Simulation summary

Calculations on a shorted capacitor of polar (Pca21) HfO2 (111) between Ru(0001) electrodes (6 cation planes thick, hcp Ru strained to fit the film, abrupt single-domain model, polarization counted from cubic fluorite, with 1/2 O removed and 1/2 N added for each outermost cation at its top interface, polarized away from the top interface) with RPBE on r²SCAN+rVV10 geometries (remark: not checked against measurements) yield a top-contact Schottky barrier for electrons minus that of the stoichiometric contact of -0.08 eV.
With TASK on r²SCAN+rVV10 geometries, we obtain for an MFM capacitor at 0 V (ferroelectric: tetragonal P4mm BaTiO3 (001), both electrodes: Pt (001)) (BaO-terminated film, 17 cation planes, fcc Pt electrodes clamped to the film lattice, abrupt monodomain model, top interface with a full layer of Pb on the outermost cation sites, polarization pointing into the top interface) (remark: not checked against measurements) a top-contact Schottky barrier for electrons minus that of the stoichiometric contact of -0.46 eV.
Calculations on a shorted MIM capacitor with a wurtzite Al0.67Sc0.33N(0001) dielectric and W(110) electrodes (8 cation planes thick, ordered alloy with zigzag chains of the rarer cation, bcc W strained to fit the film, abrupt single-domain model, with 1/3 N removed for each outermost cation at its top interface, polarized toward the top interface) with LDA on r²SCAN+rVV10 geometries (remark: not checked against measurements) yield a top-contact Schottky barrier for electrons minus that of the stoichiometric contact of -0.34 eV.
With RPBE on r²SCAN+rVV10 geometries, we obtain for tetragonal (P4mm) PbTiO3(001) sandwiched between SrO-terminated SrRuO3(001) electrodes under short-circuit conditions (17 cation planes thick, ending in TiO2, cubic perovskite SrRuO3 strained to fit the film, abrupt single-domain model, with Al in place of all the outermost cations at its top interface, polarized toward the top interface, reached by spontaneous reversal from the opposite polarity) (remark: not checked against measurements; sensitive to spin; carriers spilled into the film in r2SCAN+rVV10, so barriers and fields reflect a pinned band edge, not the interface; sensitive to spin in the reference capacitor; a band edge is near the Fermi level in r2SCAN+rVV10, so carriers may spill into the film in the reference capacitor) a shift of the top interface's electron barrier from the stoichiometric interface's (with the stoichiometric capacitor polarized the opposite way) of -0.39 eV.